Calculated properties

Task: estimate the DFT-r2SCAN result for AuInS2 (P2/c).
Answer: modulus of the sulfur nuclear quadrupole coupling e²Qq/h 8.34 MHz and highest S NQR frequency 4.40 MHz

Task: estimate the DFT-r2SCAN result for BaGdO₃ (#167).
Answer: modulus of the gadolinium nuclear quadrupole coupling e²Qq/h 128 MHz, highest Gd NQR frequency 64.0 MHz, Vzz(O) 4.91 ×10²¹ V/m², (Vxx − Vyy)/Vzz at the O site 0.17, modulus of the oxygen nuclear quadrupole coupling e²Qq/h 3.04 MHz and highest O NQR frequency 0.907 MHz

Task: estimate the DFT-r2SCAN result for HfTiPdCu (#99).
Answer: modulus of the titanium nuclear quadrupole coupling e²Qq/h 8.95 MHz, highest Ti NQR frequency 1.92 MHz, Vzz(Pd) -6.07 ×10²¹ V/m², (Vxx − Vyy)/Vzz at the Pd site 0.00, modulus of the palladium nuclear quadrupole coupling e²Qq/h 96.8 MHz and highest Pd NQR frequency 29.0 MHz

Q: What does DFT-r2SCAN give for Ca₂Pt₃InGe₄ (#115)?
A: The modulus of the indium nuclear quadrupole coupling e²Qq/h is 111 MHz and the highest In NQR frequency is 18.6 MHz.

Q: What does r²SCAN+rVV10 give for TlPaBr6 (R-3)?
A: The modulus of the bromine nuclear quadrupole coupling e²Qq/h is 71.0 MHz and the highest Br NQR frequency is 36.7 MHz.

Q: What does r²SCAN+rVV10 give for RbKAl2Br8 (R-3)?
A: The modulus of the potassium nuclear quadrupole coupling e²Qq/h is 0.040 MHz, the highest K NQR frequency is 0.020 MHz, the Vzz(Al) is -0.27 ×10²¹ V/m², the (Vxx − Vyy)/Vzz at the Al site is 0.00, the modulus of the aluminum nuclear quadrupole coupling e²Qq/h is 0.964 MHz and the highest Al NQR frequency is 0.289 MHz.

Task: estimate the DFT-r2SCAN result for Ba₂CoPtN (#123).
Answer: modulus of the cobalt nuclear quadrupole coupling e²Qq/h 20.8 MHz, highest Co NQR frequency 4.45 MHz, Vzz(N) -2.30 ×10²¹ V/m², (Vxx − Vyy)/Vzz at the N site 0.02, modulus of the nitrogen nuclear quadrupole coupling e²Qq/h 1.13 MHz and highest N NQR frequency 0.855 MHz

Q: What does DFT-r2SCAN give for TiTaNb₂ (#123)?
A: The modulus of the tantalum nuclear quadrupole coupling e²Qq/h is 429 MHz, the highest Ta NQR frequency is 91.9 MHz, the Vzz(Nb) is -4.40 ×10²¹ V/m², the (Vxx − Vyy)/Vzz at the Nb site is 0.74, the modulus of the niobium nuclear quadrupole coupling e²Qq/h is 34.0 MHz and the highest Nb NQR frequency is 5.41 MHz.